First-principles data

r2SCAN+rVV10 run on amorphous-phase ZrF₄, top Zr atom (originally bonded to 6 F) carrying 1 acac (the surface has 1 F fewer), surface area of 1.39 nm² per cell (remark: one site of one small amorphous model) finished: net Bader charge on the Zr atom = 2.86 e, Σq_Bader over the ligands = -0.52 e, Zr atom outward displacement = -0.03 Å, shortest bond length between the Zr atom and the surface = 2.07 Å, residual coordination number of the Zr atom to the surface = 5
HSE06 run on substitutional Zr on the W site next to S vacancy in freestanding 2H-WS₂ monolayer (remark: such sites, shapes and spins missed their lab check) finished: Bader charge of the Zr atom in charge state -1 = 1.82 e, total magnetic moment (spin only) in charge state -2 = 0.0 μB, nearest-neighbour Zr–S distance in charge state -2 = 2.50 Å, Bader charge of the Zr atom in charge state -2 = 1.81 e